Simulation summary

* La5Sn3Cl (P6_3/mcm), neutral Sn vacancy (VSn), supercell size: 36 atoms: r2SCAN mean outward shift of the defect site's first shell of neighbours 0.026 Å, largest shift of a host atom 0.138 Å
* Y3Al2 (P4/mbm), neutral Al-on-Y antisite (6-fold site), 30-atom cell: r2SCAN mean outward shift of the defect site's first shell of neighbours -0.010 Å, largest shift of a host atom 0.165 Å
* Sr2Pd4Ge3Si (P-4m2), neutral Ge-on-Pd antisite (site 2 of 3), 30-atom cell: r2SCAN mean outward shift of the defect site's first shell of neighbours 0.050 Å, largest shift of a host atom 0.073 Å
* Sc4Au3Ge (R-3m), neutral Au vacancy (VAu) (next to 3 Au, 3 Ge and 8 Sc), supercell size: 32 atoms: r2SCAN mean outward shift of the defect site's first shell of neighbours -0.035 Å, largest shift of a host atom 0.209 Å